Simulation summary

At the vdW-DF-cx level, BaLi$_2$O$_2$ (space group P$\bar{3}$m1, no. 164) shows a formation energy of -2.22 eV per atom. According to MACE-MPA-0 (machine-learned potential), LaRb$_2$S$_4$Sc (space group P2/m, no. 10) has a formation energy of -1.78 eV per atom. According to SevenNet-l3i5 (machine-learned potential), AgF$_2$Li (space group R$\bar{3}$m, no. 166) has a formation energy of -1.99 eV per atom. According to r²SCAN, CuIn$_3$Pd$_4$ (space group P4/mmm, no. 123) has a formation energy of -0.47 eV per atom. According to HSE06, Sc4Sb3Se (space group Cmmm) has a formation energy of -1.30 eV per atom. According to r²SCAN, Ag$_2$Se$_2$Sr (space group P$\bar{3}$m1, no. 164) has a formation energy of -1.03 eV per atom. At the r2SCAN+D3(BJ) level, Ca4ClF3At4 (space group I-42m) shows a formation energy of -2.83 eV per atom. At the r2SCAN+rVV10 level, F$_6$FeIn (space group P$\bar{1}$, no. 2) shows a formation energy of -2.73 eV per atom. According to LDA, C$_3$NbSi$_2$ (space group P6$_3$mc, no. 186) has a formation energy of 0.02 eV per atom. According to vdW-DF2, T′-La2CuO4 (space group I4/mmm) has a formation energy of -2.96 eV per atom. At the HSE06 level, MnRe2FeB4 (space group Pm) (remark: doubtful) shows a formation energy of -0.22 eV per atom. At the BLYP level, CoGe$_2$ (space group I4/mcm, no. 140) (remark: doubtful: it includes the strain energy of another functional's geometry) shows a formation energy of 0.20 eV per atom. At the r2SCAN+rVV10 level, CdHfSc$_4$ (space group P4/mmm, no. 123) shows a formation energy of -0.06 eV per atom. According to TM, CInMoTi (space group P6$_3$mc, no. 186) has a formation energy of -0.50 eV per atom. According to r2SCAN+SOC, At$_3$Cs$_2$K (space group P$\bar{3}$m1, no. 164) has a formation energy of -1.46 eV per atom. At the HSE06 level, AlAuTi (space group F$\bar{4}$3m, no. 216) (remark: doubtful: it includes the strain energy of another functional's geometry) shows a formation energy of -0.46 eV per atom.